Calculated properties

Compound; Space group; Case; Theory; Remark; Result
diamond cubic elemental silicon; -; Fᵢ-Se_Si pair, C1 geometry, q = +1; r²SCAN; -; "d(F–Si) at the defect (64-atom host supercell, 1 k-point) 1.619 Å; total spin magnetic moment 0 Bohr magnetons"
low quartz (silicon(IV) oxide); -; v_Si-F_O pair, C1 geometry, q = -3; PBEsol at r²SCAN's lattice; further local modes may be missing; F-Si bond distance at the defect site 1.576 Å
4H-carborundum; #186; v_Si-F_C pair, 4H, q = -3, C1 defect symmetry; RPBE at r²SCAN's lattice; -; F-Si bond distance at the defect site 1.648 Å